Calculated properties

| crystal | case | functional | remark | ground-state partial charge on Si from Bader analysis [e] | Bader charge of Si with the core hole (hole charge included) [e] |
|---|---|---|---|---|---|
| dried amorphous SiO2, with strained, exposed Si and 1.4 free OH per nm² | surface Si atom (bonded to 3 O, and to O of the adsorbate; 1.3 Å below the adsorbate-free surface's top heavy atom) beside reacted CO2 (inserted into a surface Si-O bond), coverage 0.69 per nm² | r2SCAN on r2SCAN+rVV10 geometries | one small patch, and a learned potential made the glass; the surface is metastable, as it has a lower form; other products may be lower | 3.22 | 3.48 |